{"formula": "Si(100)-(2×1), with one OH and one H on each dimer, and every OH on the same side of the row", "case": "C atom (in a molecule with no bond to the surface; bonded to 2 H, N and C; one of 3 alike) of intact adsorbed NEt3, coverage 0.85 per nm²", "xc": "HSE06 ΔSCF on r2SCAN+rVV10 geometries", "remark": "not checked against measurements; the surface is metastable, as it has a lower form", "core-level C 1s binding-energy shift (relative to C bonded to 2 H, N and C in gaseous NEt3) [eV]": -0.54}
{"formula": "pristine (101̄0) facet of β-phase Si₃N₄", "case": "C atom (bonded to 3 H and C; C-C 1.52 Å) of intact adsorbed ZnEt2, θ = 0.76 nm⁻²", "xc": "PBEsol ΔSCF on r2SCAN+rVV10 geometries", "remark": "not checked against measurements; at best metastable, as a reacted form is lower", "carbon 1s binding-energy shift relative to gas-phase Zn(C2H5)2 C bonded to 3 H and C [eV]": -0.50}
{"formula": "F/a-HfO₂ at 6.7 F atoms nm⁻²", "case": "C atom (bonded to 3 H and C; C-C 1.53 Å) of intact adsorbed Ru(EtCp)2, θ = 0.84 nm⁻²", "xc": "r2SCAN ΔSCF on r2SCAN+rVV10 geometries", "remark": "not checked against measurements; one small patch, and a learned potential made the glass; the surface is metastable, as it has a lower form", "core-level C 1s binding-energy shift (relative to C bonded to 3 H and C in gaseous Ru(EtCp)2) [eV]": 0.03, "initial-state part of the C 1s shift (relative to C bonded to 3 H and C in gaseous Ru(EtCp)2) [eV]": 1.04, "final-state (screening) part of the C 1s shift (relative to C bonded to 3 H and C in gaseous Ru(EtCp)2) [eV]": -1.01}
{"formula": "adsorbate-free Ru (0001) facet", "case": "C atom (bonded to H and 2 C, and to Ru of the surface; C-C 1.43 to 1.46 Å, C-surface Ru 2.22 Å) of intact adsorbed Ru(acac)3, θ = 0.63 nm⁻²", "xc": "r2SCAN ΔSCF on r2SCAN+rVV10 geometries", "remark": "not checked against measurements; partly dissociated, with a bond stretched by over 18%", "XPS chemical shift of C 1s vs. C bonded to 4 H in CH₄(g) (adsorbate-free surface work function added) [eV]": -1.78, "carbon 1s chemical shift (initial-state part, relative to carbon bonded to 4 H in CH₄ vapour, after adding the work function of the surface without adsorbates) [eV]": 2.18, "final-state (FS) term of the C 1s CLS (ref. C bound to 4 H in CH₄ gas, adsorbate-free surface WF added) [eV]": -3.96}
{"formula": "atomistic model 4 of SiO₂ on the basal planes of 4H-SiC", "case": "C atom (bonded to 1 C at 1.65 Å and 3 Si at 1.88 to 1.95 Å; 1.2 Å from the defect's centre; 1.3 Å into the 4H-SiC from the interface at the Si face (0001) of 4H-SiC) at a regular C-C bond with added 2 H (charge +2; 0.1 Å into the 4H-SiC from the interface at the Si face (0001) of 4H-SiC) in a stack", "xc": "HSE06 ΔSCF", "remark": "atoms' shifts narrowly missed their lab check; one small model of the interface; a bond of the stack has broken; the named bond stays whole, and another breaks", "ΔEB(C 1s) relative to the same atom in the defect-free system [eV]": 1.11}
{"formula": "hydroxylated wurtzite ZnO(101̄0) slab with surface densities of 3.0 terminal OH, 3.0 bridging OH and 3.0 H₂O per nm²", "case": "C atom (in C2H5Zn; bonded to 3 H and C) of the adsorbed product of the step O-H* + ZnEt2 → O-ZnEt* + C2H6, θ = 0.75 nm⁻²", "xc": "r2SCAN ΔSCF on r2SCAN+rVV10 geometries", "remark": "not checked against measurements; the product may have lower forms", "carbon 1s binding-energy shift relative to gas-phase Zn(C2H5)2 C bonded to 3 H and C [eV]": -0.96, "initial-state part of the C 1s shift (relative to C bonded to 3 H and C in gaseous ZnEt2) [eV]": -0.03, "final-state (screening) part of the C 1s shift relative to C bonded to 3 H and C in gaseous ZnEt2 [eV]": -0.93}
{"formula": "clean (100)-oriented TiN surface", "case": "C atom (in C6H5CoO; bonded to O and Co, and to Ti of the surface) of the adsorbed product of the step CoCp(CO)2 → Co(C5H5)(CO)* + CO*, θ = 0.86 nm⁻²", "xc": "PBEsol ΔSCF on r2SCAN+rVV10 geometries", "remark": "not checked against measurements; the product may have lower forms", "C 1s binding energy shift vs. C bound to O and Co in gaseous CpCo(CO)2 (adsorbate-free surface's work function added) [eV]": -4.43}
{"formula": "amorphous Al₂O₃ with 7.2 OH groups/nm²", "case": "C atom (bonded to N and 3 C; C-N 1.46 Å, C-C 1.53 to 1.54 Å) of intact adsorbed Mo(NtBu)2(NMe2)2, θ = 0.45 nm⁻²", "xc": "r2SCAN ΔSCF on r2SCAN+rVV10 geometries", "remark": "not checked against measurements; one small patch, and a learned potential made the glass; the surface is metastable, as it has a lower form; at best metastable, as a reacted form is lower; a bond of the surface opens", "core-level C 1s binding-energy shift (relative to C bonded to N and 3 C in gaseous Mo(NtBu)2(NMe2)2) [eV]": 0.34, "initial-state part of the C 1s shift (relative to C bonded to N and 3 C in gaseous Mo(NtBu)2(NMe2)2) [eV]": 0.90, "final-state (screening) part of the C 1s shift (relative to C bonded to N and 3 C in gaseous Mo(NtBu)2(NMe2)2) [eV]": -0.56}
{"formula": "adsorbate-free Cu (111) facet", "case": "C atom (in C2H6Al; bonded to 3 H and Al; one of 2 alike) of the adsorbed product of the step AlMe3 → AlMe2* + Me*, θ = 1.14 nm⁻²", "xc": "PBEsol ΔSCF on r2SCAN+rVV10 geometries", "remark": "not checked against measurements; the product may have lower forms", "ΔBE(C 1s) vs. C bonded to 3 H and Al in AlMe3(g) (adsorbate-free surface work function added) [eV]": -1.50}
{"formula": "α-cristobalite SiO₂(101) surface with 4.9 single silanol groups per nm²", "case": "C atom (in a molecule with no bond to the surface; bonded to 3 C and Ir) of intact adsorbed (1,5-cyclooctadiene)(ethylcyclopentadienyl)iridium, θ = 0.61 nm⁻²", "xc": "HSE06 ΔSCF on r2SCAN+rVV10 geometries", "remark": "not checked against measurements", "core-level C 1s binding-energy shift (relative to C bonded to 3 C and Ir in gaseous Ir(EtCp)(cod)) [eV]": 0.22}
{"formula": "4H-SiC", "sg": "P6₃mc", "case": "Se replacing C, 4H polytype, charge +2, on the C site with 4 Si at 1.89 Å, atom: C with 4 Si at 1.84 to 1.90 Å, 3.2 Å from the defect", "xc": "r2SCAN ΔSCF", "remark": "such values missed their lab check", "C 1s binding energy shift with respect to the corresponding site in the pristine bulk [eV]": 0.91, "C 1s BE shift referenced to the mean over C sites in the pristine host [eV]": 0.89, "C 1s initial-state CLS vs. the equivalent site in defect-free bulk [eV]": 0.94, "ΔEB(C 1s) due to final-state effects (vs. the same site in the pristine host) [eV]": -0.03}
{"formula": "bare cubic TaN(100), distorted", "case": "C atom (bonded to 3 H and Al, and to Ta of the surface) of intact adsorbed AlMe2(OiPr), coverage 0.65 per nm²", "xc": "r2SCAN ΔSCF on r2SCAN+rVV10 geometries", "remark": "not checked against measurements; the thin slab distorts; the surface is metastable, as it has a lower form; the slab is probably too thin, so it may be 0.4 eV off", "core-level C 1s binding-energy shift (relative to C bonded to 3 H and Al in gaseous AlMe2(OiPr), 1.95 Å from its heavy neighbour, after adding the adsorbate-free surface's work function) [eV]": -1.68, "initial-state part of the C 1s shift (relative to C bonded to 3 H and Al in gaseous AlMe2(OiPr), 1.95 Å from its heavy neighbour, after adding the adsorbate-free surface's work function) [eV]": 0.61, "final-state (screening) part of the C 1s shift (relative to C bonded to 3 H and Al in gaseous AlMe2(OiPr), 1.95 Å from its heavy neighbour, after adding the adsorbate-free surface's work function) [eV]": -2.29}
{"formula": "AlN(0001), with three F for every four top Al atoms", "case": "C atom (bonded to 3 H and C; C-C 1.57 Å) of intact adsorbed ZnEt2, coverage 1.00 per nm²", "xc": "PBEsol ΔSCF on r2SCAN+rVV10 geometries", "remark": "not checked against measurements; the slab has an unscreened polarization field; at best metastable, as a reacted form is lower; a bond of the surface opens", "carbon 1s binding-energy shift relative to gas-phase Zn(C2H5)2 C bonded to 3 H and C [eV]": 0.70}
{"formula": "adsorbate-free Mo (110) facet", "case": "C atom (bonded to 3 H and C; one of 12 alike) of intact adsorbed Hf(OtBu)4, θ = 0.65 nm⁻²", "xc": "RPBE ΔSCF on r2SCAN+rVV10 geometries", "remark": "not checked against measurements", "core-level C 1s binding-energy shift (relative to C bonded to 3 H and C in gaseous Hf(OtBu)4, after adding the adsorbate-free surface's work function) [eV]": -0.68}
{"formula": "adsorbate-free W (110) facet", "case": "C atom (bonded to H and 2 C, and to 3 W of the surface) of intact adsorbed tricarbonyl(1,3-cyclohexadiene)ruthenium, θ = 0.88 nm⁻²", "xc": "PBEsol ΔSCF on r2SCAN+rVV10 geometries", "remark": "not checked against measurements; partly dissociated, with a bond stretched by over 18%", "core-level C 1s binding-energy shift (relative to C bonded to H, 2 C and Ru in gaseous Ru(chd)(CO)3, 1.43, 1.51 and 2.22 Å from its heavy neighbours, after adding the adsorbate-free surface's work function) [eV]": -0.34}
{"formula": "adsorbate-free Ni (111) facet", "case": "C atom (in C6H5CoO; bonded to H, 2 C and Co; one of 5 alike) of the adsorbed product of the step CoCp(CO)2 → Co(C5H5)(CO)* + CO*, θ = 1.20 nm⁻²", "xc": "r2SCAN ΔSCF on r2SCAN+rVV10 geometries", "remark": "not checked against measurements; the product may have lower forms", "core-level C 1s binding-energy shift (relative to C bonded to H, 2 C and Co in gaseous CoCp(CO)2, after adding the adsorbate-free surface's work function) [eV]": -1.96, "initial-state part of the C 1s shift (relative to C bonded to H, 2 C and Co in gaseous CoCp(CO)2, after adding the adsorbate-free surface's work function) [eV]": 0.38, "final-state (screening) part of the C 1s shift (relative to C bonded to H, 2 C and Co in gaseous CoCp(CO)2, after adding the adsorbate-free surface's work function) [eV]": -2.34}
{"formula": "clean (101̄0)-oriented GaN surface", "case": "C atom (in CH3AlCl; bonded to 3 H and Al) of reacted AlMe2Cl (split into CH3AlCl (on Ga and N) and CH3 (on Ga)), θ = 1.01 nm⁻²", "xc": "HSE06 ΔSCF on r2SCAN+rVV10 geometries", "remark": "not checked against measurements; other products may be lower", "C 1s core-electron binding energy shift (ΔCEBE) relative to C attached to 3 H and Al in an isolated (CH3)2AlCl molecule [eV]": -1.54}
{"formula": "ZrO₂(1̄11) (monoclinic, hydroxylated, bridging OH at 4.5 nm⁻²)", "case": "C atom (bonded to 2 O and C) of intact adsorbed EtCOOH, θ = 0.75 nm⁻²", "xc": "HSE06 ΔSCF on r2SCAN+rVV10 geometries", "remark": "not checked against measurements; at best metastable, as a reacted form is lower; a bond of the surface opens; less sure, as electrons probably drifted into a level that the hole pulls down", "core-level shift of C 1s with respect to the C bonded to 2 O and C in gaseous propanoic acid [eV]": -1.29}
{"formula": "Ir(111) with one fcc-bound O atom per four top-layer Ir atoms (2×2 periodicity)", "case": "C atom (bonded to 3 H and C; C-C 1.53 Å) of intact adsorbed tBuNH2, θ = 0.98 nm⁻²", "xc": "RPBE ΔSCF on r2SCAN+rVV10 geometries", "remark": "not checked against measurements; the hole is probably overscreened in this small cell", "core-level C 1s binding-energy shift (relative to C bonded to 3 H and C in gaseous tBuNH2, 1.53 Å from its heavy neighbour, after adding the adsorbate-free surface's work function) [eV]": 0.28}
{"formula": "bare Si0.5Ge0.5(100), with buckled dimers (p(2×2))", "case": "C atom (in CH3; bonded to 3 H, and to Ge of the surface) of reacted InMe3 (split into CH3In (on Ge and Si), CH3 (on Ge) and CH3 (on Si)), coverage 0.82 per nm²", "xc": "PBEsol ΔSCF on r2SCAN+rVV10 geometries", "remark": "not checked against measurements; one random arrangement of the alloy; other products may be lower", "C 1s core-level shift (CLS) referenced to C with 3 H and one In as bonded neighbors in the free TMIn molecule [eV]": -0.49}
{"formula": "adsorbate-free Pd (111) facet", "case": "C atom (bonded to 3 C and Ru) of intact adsorbed Ru(EtCp)2, θ = 0.95 nm⁻²", "xc": "r2SCAN ΔSCF on r2SCAN+rVV10 geometries", "remark": "not checked against measurements; partly dissociated, with a bond stretched by over 18%", "core-level C 1s binding-energy shift (relative to C bonded to 3 C and Ru in gaseous Ru(EtCp)2, after adding the adsorbate-free surface's work function) [eV]": -0.05, "initial-state part of the C 1s shift (relative to C bonded to 3 C and Ru in gaseous Ru(EtCp)2, after adding the adsorbate-free surface's work function) [eV]": 2.25, "final-state (screening) part of the C 1s shift (relative to C bonded to 3 C and Ru in gaseous Ru(EtCp)2, after adding the adsorbate-free surface's work function) [eV]": -2.30}
{"formula": "β-phase Ga₂O₃ (010) facet with a hydroxyl layer of 5.8 terminally bound and 5.8 bridge-bonded OH per nm²", "case": "C atom (in C8H26HfN4; bonded to 3 H and N; one of 8 alike) of reacted Hf(NMe2)4 (turned into C8H26HfN4 (with H2 from the slab, on O)), θ = 0.73 nm⁻²", "xc": "PBEsol ΔSCF on r2SCAN+rVV10 geometries", "remark": "not checked against measurements; other products may be lower", "C 1s CLS referenced to C bonded to 3 H and N in free Hf(NMe2)4, average of 8 like atoms [eV]": -0.13}
{"formula": "gaseous trimethylgallium (GaMe3)", "case": "C atom (bonded to 3 H and Ga; one of 3 alike), isolated molecule", "xc": "all-electron r2SCAN ΔSCF on r2SCAN+rVV10 geometries", "remark": "its lab check passed, but lacked some of these elements", "C 1s binding energy shift relative to C bonded to 4 H in gas-phase CH₄ [eV]": -1.27}
{"formula": "adsorbate-free Ag (111) facet", "case": "C atom (in C2H5; bonded to 3 H and C) of the adsorbed product of the step ZnEt2 → ZnEt* + Et*, θ = 0.87 nm⁻²", "xc": "r2SCAN ΔSCF on r2SCAN+rVV10 geometries", "remark": "not checked against measurements; the product may have lower forms", "C 1s core-level shift vs. C bonded to 3 H and C in gaseous DEZ (adsorbate-free surface work function added) [eV]": -1.80, "initial-state part of the C 1s shift (relative to C bonded to 3 H and C in gaseous ZnEt2, after adding the adsorbate-free surface's work function) [eV]": 0.48, "final-state (screening) part of the C 1s shift (relative to C bonded to 3 H and C in gaseous ZnEt2, after adding the adsorbate-free surface's work function) [eV]": -2.28}